{"formula": "Be3ZnS2Te2", "sg": "#160", "xc": "B3LYP", "calculated minimum vertical band gap [eV]": 2.973}
{"formula": "B6P", "sg": "#166", "case": "under 1.5 GPa pressure", "xc": "LDA", "calculated minimum vertical band gap [eV]": 2.458}
{"formula": "LuTaSe4", "sg": "#115", "xc": "rSCAN", "remark": "doubtful", "density of states N(E) averaged over approximately E_F ± 0.2 eV [states/eV per atom]": 0.086}
{"formula": "Cd", "sg": "Fm-3m", "xc": "LDA", "remark": "doubtful", "average v_F [10⁵ m/s]": 13.45}